Computed values

Calculations on an N atom (in C12H31AlN3; bonded to 2 C and Al) of reacted Al(NEt2)3 (turned into C12H31AlN3 (with H from the slab, on O)) on α-cristobalite SiO2(101) surface with 4.9 single silanol groups per nm² (adsorption density 0.61 nm⁻²) with PBEsol ΔSCF on r2SCAN+rVV10 geometries (remark: not checked against measurements; other products may be lower) yield a core-level N 1s binding-energy shift (relative to N bonded to 2 C and Al in gaseous Al(NEt2)3) of -0.16 eV.
Calculations on an N atom (in BCl2H5HfN3; bonded to 2 H and Hf) of the adsorbed product of the step Hf-N-H* + BCl3 → Hf-N-BCl2* + HCl (earlier: HfCl4 binds at N-H and loses Cl as HCl, then NH3 replaces the grafted group's Cl with NH2, releasing HCl (three times)) on (0001) surface of β-Si3N4 with NH2 and NH coverages of 6.0 and 6.0 nm⁻² (adsorption density 0.67 nm⁻²) with HSE06 ΔSCF on r2SCAN+rVV10 geometries (remark: not checked against measurements; the product may have lower forms) yield a N 1s chemical shift referenced to the nitrogen atom bonded to 3 H in the free NH3 molecule of -4.69 eV.
Calculations on an N atom (in C6H18HfN3; bonded to 2 C and Hf, and to Hf of the surface; one of 2 alike) of the adsorbed product of the step Hf(NMe2)4 → Hf(NMe2)3* + NMe2* on pristine monoclinic HfO2(-111) (adsorption density 0.76 nm⁻²) with r2SCAN ΔSCF on r2SCAN+rVV10 geometries (remark: not checked against measurements; the product may have lower forms) yield a N 1s binding energy shift relative to N bonded to 2 C and one Hf in gas-phase TDMAH of 0.31 eV, a ΔBE_initial(N 1s) relative to N bound to 2 C and Hf in gas-phase TDMAHf of 1.30 eV and a core-hole screening contribution to the N 1s core-level shift with respect to N bound to 2 C and Hf in gas-phase TDMAH of -0.99 eV.